Calculated properties

Task: estimate the one-shot HSE06 on r2SCAN+rVV10 orbitals and geometries result for an unsupported (101) nanosheet comprising 5 cationic layers of t-HfO2 (P42/nmc) (indexing cell 3.6 Å × 3.6 Å × 5.2 Å, H2O uptake of 5 per 45 Å² per side) (remark: not checked against measurements; it may have no barrier to the lower form; some molecules are loosely bound and turn easily; sensitive to the arrangement of H; only metastable; the k-mesh can miss a band edge).
Answer: ionisation energy (mean of both faces) 6.38 eV and electron affinity (mean of both faces) 0.75 eV